DFT results

Task: estimate the DFT-r2SCAN result for the Cu_{Ni} defect (4-fold site) in CaLa₂Ni₄Ga₂ [C2/m] (1 out of 12).
Answer: substitution energy 0.22 eV

Q: What does DFT-HSE06 give for the Mo_{Ge} defect in stannite Cu₂HgGeS₄ (1 out of 5)?
A: The theoretical energy separation between the highest filled and lowest empty states is 0.798 eV.

Q: What does optPBE-vdW give for a sheet of SnTeS₄ [P2/m] (2-layer slab)?
A: The theoretical band gap is 0.77 eV.

Task: estimate the DFT-r2SCAN result for BaAg₂F₈ [I422].
Answer: lattice parameter along the a axis 5.654 angstrom and unit-cell parameter c 12.14 angstrom

Task: estimate the DFT-r2SCAN result for the S_{C} defect (site 4 of 4) in ordered TiTa₀.₇₅Nb₀.₂₅C₂ [P-1] (1 out of 16).
Answer: substitution energy 0.80 eV

Q: What does DFT-PBEsol give for the neutral Seᵢ defect in ordered ZnS₀.₅Se₀.₂₅Te₀.₂₅ [P3m1] (cell size N_atoms = 32)?
A: The displacement d_max of the most displaced host atom is 1.507 angstrom.

Q: What does HISS give for the (001) surface of Nb₃Al₂C [P4₁32] (film 7.1 angstroms in thickness)?
A: The theoretical band gap is 0.00 eV.

Task: estimate the optB88-vdW result for the (110) surface of RuSn [Pm-3m] (film 4.5 angstroms in thickness).
Answer: theoretical band gap 0.00 eV

Task: estimate the DFT-PBEsol result for the neutral V_{Au} defect in PtAuBi₆ [C2/m] (cell size N_atoms = 32).
Answer: near-Fermi-level density of states (DOS, window half-width ≈ 0.4 eV) 0.496 states/eV per atom

Q: What does DFT-PBEsol give for the Sn_{Ga} defect in Sc₂Ni₄GaGe₃ [P-4m2] (1 out of 4)?
A: The near-Fermi-level density of states (DOS, window half-width ≈ 0.4 eV) is 0.613 states/eV per atom.

Task: estimate the DFT-HSE06 result for Pb substituting for Ca in CaF2 [Fm-3m] (1 in 16).
Answer: substitution energy 5.30 eV

Q: What does DFT (LDA) give for the neutral V_{N} defect (site 3 of 4) in TaMo₄CN₄ [P3m1] (cell size N_atoms = 40)?
A: The near-Fermi-level density of states (DOS, window half-width ≈ 0.4 eV) is 0.376 states/eV per atom.